Calculated properties

r2SCAN+rVV10 predicts that the band of the bend of CH bonded to two C, Pt and Ru (mixed with the C-C stretch of CH bonded to two C, Pt and Ru; C-C stretch of CH2 bonded to C and Ru; the 4th highest in wavenumber of 8 such; one mode per cell) at the reacting site after the step Pt(MeCp)Me3 → C9H15Pt* + H* (Pt(MeCp)Me3 dissociates at a C-H bond of the ring's methyl) on bare Ru(0001) (1.0 nm² cell) (remark: such values missed their lab check in r2SCAN+rVV10; the product may have lower forms) has a harmonic wavenumber of 1175 cm-1.

r2SCAN+rVV10 gives the band of the bend of GeH bonded to three Ge (mixed with the Ge-B stretch of BH2 bonded to Ge; 7 modes per cell) at the reacting site after the step BH3(g) → BH2* + H* (at two bonded surface atoms (bare Ge and bare Ge)) on otherwise hydrogen-terminated Ge(110) surface (simulation cell of 1.4 nm²) (remark: the product may have lower forms) a harmonic wavenumber (intensity-weighted mean) of 571 cm-1 and a harmonic wavenumber with D in place of H of 425 cm-1.

rev-vdW-DF2 gives the band of the antisymmetric C-H stretch of CH3 bonded to Ga and Mo (one mode per cell) at the reacting site after the step GaMe3 → GaMe2* + Me* on uncovered (110) face of molybdenum (simulation cell of 1.1 nm²) (remark: such values missed their lab check in r2SCAN+rVV10; the product may have lower forms) a harmonic wavenumber of 3018 cm-1.

r2SCAN+rVV10 predicts that the band of the torsion of CH3 bonded to N (mixed with the skeletal bend at Hf bonded to three N and O; 2 modes per cell) at the reacting site after the step O-H* + Hf(NMe2)4 → O-Hf(NMe2)3* + HNMe2 on Si0.5Ge0.5(100), with OH on each dimer's Si and H on its Ge, on alternate sides of the row (1.2 nm² cell) (remark: one random arrangement of the alloy; the product may have lower forms) has a harmonic wavenumber (intensity-weighted mean) of 304 cm-1 and a harmonic wavenumber with D in place of H of 227 cm-1.

r2SCAN meta-GGA gives a C atom occupying an O lattice site complexed with a Si atom occupying a Hf lattice site in ordered Hf$_{0.5}$Zr$_{0.5}$O$_2$ (Pc) (polar orthorhombic phase, Hf and Zr in alternate (001) planes, charge +2, at a 4-fold site of O, C1 symmetry, local vibrational mode: the 2nd highest of 3, mainly a stretch of O-Si) (remark: its lab check passed, but had no case like this; may lie within the host's longitudinal optical band) a harmonic wavenumber of 826 cm-1, a harmonic wavenumber (¹³C in place of ¹²C at the defect's C) of 825 cm-1, a harmonic wavenumber (³⁰Si in place of ²⁸Si at the defect's Si) of 820 cm-1 and a harmonic wavenumber (¹⁸O in place of ¹⁶O at an O 1.69 Å from the defect's Si) of 806 cm-1.

r2SCAN+rVV10 gives the band of the O-H stretch of OH bonded to three Rh (one mode per cell) at the reacting site after the step H2O → OH* + H* (H2O dissociates at a bond to H) on uncovered (111) face of rhodium (simulation cell of 1.0 nm²) (remark: such values missed their lab check in r2SCAN+rVV10; the product may have lower forms) a harmonic wavenumber of 3749 cm-1, an anharmonic wavenumber (Morse estimate) of 3548 cm-1 and a harmonic wavenumber with D in place of H of 2731 cm-1.

r2SCAN+rVV10 predicts that the band of the bend of CH bonded to two C and Ru (mixed with the C-C stretch of CH bonded to two C and Ru; the 4th highest in wavenumber of 7 such; one mode per cell) at the reacting site after the step RuCp2 → C10H9Ru* + H* (RuCp2 dissociates at a C-H bond of a ring) on Ir(111) covered by a quarter monolayer of fcc-hollow O in a (2×2) structure (simulation cell of 1.0 nm²) (remark: such values missed their lab check in r2SCAN+rVV10; the product may have lower forms) has a harmonic wavenumber of 1194 cm-1 and a harmonic wavenumber with D in place of H of 959 cm-1.

rev-vdW-DF2 predicts that the band of the Mo-C stretch of C bonded to Mo and O (mixed with the skeletal bend at C bonded to Mo and O; the lower in wavenumber of 2 such; one mode per cell) at the reacting site after the step Mo(CO)6 → Mo(CO)5* + CO on hydroxylated m-HfO$_2$($\bar{1}$11) surface (OH coverage: 2.3 nm⁻² terminal, 2.3 nm⁻² bridging) (simulation cell of 1.3 nm²) (remark: such values missed their lab check in r2SCAN+rVV10; the product may have lower forms) has a harmonic wavenumber of 376 cm-1.